First-principles data

Compound & Space group & System & Theory & Remark & Result \\
\hline
gas-phase dissociative ionization e⁻ + SnH2(NMe2)2 → SnH2(NMe2)⁺ + NMe2 + 2 e⁻ & - & - & PBE0-D3(BJ)//ωB97X-D3(BJ) & not checked against measurements & thermodynamic threshold (T = 0 K) 8.95 eV \\
a-InGaZnO4 (cooling rate 270 K/ps) & - & Zn atom (bonded to 6 O at 1.98 to 2.42 Å), pristine, quenched model 7 & LAK on r²SCAN geometries & such values missed their lab check; a learned potential made the glass & ⁶⁷Zn quadrupolar coupling constant C_Q -22.7 MHz \\
atomic Cl adsorbed on the clean GaP(110) surface & - & coverage of 0.80 nm⁻² & ωB97M-V//r²SCAN+rVV10 & the same calculation in r2SCAN+rVV10 missed its lab check & energy of adsorption, negative when adsorption is favorable -2.32 eV; adsorption energy relative to ½ Cl2 -1.07 eV \\
zinc-blende Ge0.5Si0.5 & - & In_Si, using elemental reference phases for the atomic chemical potentials & r²SCAN with HSE06 band edges & not checked against measurements & defect formation energy at mid-gap 0.75 eV; thermodynamically stable charge state at EF = E_VBM + Eg/2 -1 e \\
ferroelectric lithium niobate & - & Ru_Li & DD-RSH-CAM & this charge state isn't settled & distance between Ru and its nearest neighbor O in the +7 charge state 1.82 angstrom; off-centre displacement of the Ru atom at charge +7 0.33 angstrom; distance between Ru and its nearest neighbor O in the +6 charge state 1.84 angstrom; off-centre displacement of the Ru atom at charge +6 0.36 angstrom; distance between Ru and its nearest neighbor O in the +5 charge state 1.87 angstrom; off-centre displacement of the Ru atom at charge +5 0.29 angstrom \\
a regular Al-O bond near the interface of Al2O3 on As-terminated In0.5Ga0.5As(001) & - & 1.0 Å into the amorphous Al2O3 from interface 1, the upper As-terminated (001) face of In0.5Ga0.5As against Al2O3, total charge 0, reaction: Al-O + H2O → Al-OH + H-O & RPBE + transition-state theory with a kT/h prefactor & one path at one site in one model; the bonds that change differ from those named; the reactants have a lower arrangement; not checked against measurements & common logarithm of the forward rate coefficient in s⁻¹, with zero-point correction, at 125 °C 3.2; common logarithm of the forward rate coefficient in s⁻¹, with zero-point correction, at 400 °C 7.4 \\
elementary step SiHN(CH3)2* + * → SiN(CH3)2* + H* on Mo3Si(110) with Si termination & - & - & optB88-vdW//rev-vdW-DF2 & not checked against measurements & reaction energy E_rxn, non-interacting separate adsorbates 0.44 eV \\
tetragonal zirconia & P4_2/nmc & As_Zr & HSE & the host's gap may be too narrow; this method missed its lab check & charge-state transition level (+1/-1) referenced to the VBM 3.42 eV; charge-state transition level (+1/-1) under the CBM 2.32 eV \\
reaction SiFCl(g) + e⁻ → SiCl⁻(g) + F(g) & - & - & PBE0-D3(BJ)//ωB97X-D3(BJ) & not checked against measurements & thermodynamic threshold (T = 0 K) 4.83 eV \\
tetragonal molybdenum disilicide & I4/mmm & freestanding 1.95-nm-thick (001)-oriented thin film, 15-atomic-layer slab, Si-terminated on both sides, unrelaxed spacing of 1.29 Å to the subsurface Mo layer & r²SCAN & not checked against measurements & excess energy with respect to bulk at 0 K 0.210 eV per atom; excess energy normalized by the nominal surface area at 0 K 2.46 J/m² \\
gaseous Mo(NMe2) & - & name: (dimethylamido)molybdenum & binary-encounter-Bethe (BEB) theory on Hartree-Fock orbitals with an ωB97M-V threshold & not checked against measurements; Hartree-Fock's electronic state may differ from DFT's & Maxwell-averaged electron ionisation rate coefficient ⟨σv⟩ at Te = 2 eV 1.8e-15 m³/s; Maxwell-averaged electron ionisation rate coefficient ⟨σv⟩ at Te = 3 eV 7.8e-15 m³/s; Maxwell-averaged electron ionisation rate coefficient ⟨σv⟩ at Te = 5 eV 3.3e-14 m³/s; Maxwell-averaged electron ionisation rate coefficient ⟨σv⟩ at Te = 10 eV 1.2e-13 m³/s \\
Si(001)–SiO2 interface model 2 & - & Si atom (bonded to 1 H at 1.46 Å, 1 O at 1.66 Å and 2 Si at 2.37 to 2.38 Å; bonded to the added H; 2.6 Å into the Si from the interface) at a regular Si-Si bond with added H and NH2 (charge 0; 0.4 Å into the Si from the interface) in a stack & HSE06 ΔSCF & atoms' shifts narrowly missed their lab check; one small model of the interface; the frozen core made Si's shifts 12% too large in test molecules & Si 2p core-level shift relative to the same atom in the defect-free structure -0.09 eV \\